Simulation summary

Sc3AlTe6 [R-3] | WC | theoretical Eg 0.2 eV
Ta12AlSi5C6 [P-62m] | DFT-PBEsol | theoretical Eg 0.0 eV
LiBSe2 [I-42d] | vdW-DF-C09 | theoretical Eg 2.2 eV
Cu2AlBSe4 [Ama2] | DFT-PBEsol (remark: doubtful: the gap is so narrow that the bands may be crossed or inverted) | theoretical Eg 0.1 eV
InGaNSb [P3m1], pressure: 6 GPa | DFT-HSE06 | theoretical Eg 0.0 eV
Pd3Ni3Ag2AuSn6 [R3], (10-10)-plane biaxial strain: -1% | optPBE-vdW | theoretical Eg 0.0 eV
CdIn2SiO6 [R3], +4.5% [0001] uniaxial strain | DFT-HSE06 | theoretical Eg 2.8 eV
beryllium selenide (BeSe) [P63/mmc], pressure: 2 GPa | HISS | theoretical Eg 1.3 eV; vs measured: BeSe (F-43m) at ambient pressure: band gap 4.2 eV
iridium pernitride (IrN2) [P21/c], (100)-plane biaxial strain: -0.75% | GLLB-SC | theoretical Eg 0.6 eV
monoclinic silver antimony sulfide [C2/c], (100)-plane biaxial strain: +2.4%, cell clamped out of plane | DFT-r2SCAN | theoretical Eg 1.6 eV; vs measured: unstrained AgSbS2 (miargyrite, C2/c): band gap 1.7 eV
Sn2Ge5Se7 [R-3m], -1.5% biaxial strain in the (0001) plane | DFT-HSE06 | theoretical Eg 0.0 eV
PoBiBr [P3m1], +1% [11-20] uniaxial strain | optB88-vdW | theoretical Eg 0.7 eV